| compound | symmetry | theory | lowest optical phonon at the zone centre (negative if imaginary) [cm⁻¹] |
|---|---|---|---|
| MgZrZn | #129 | N12 | 58.68 |
| BaCaAu2Ag2 | #164 | HSE06 | 42.21 |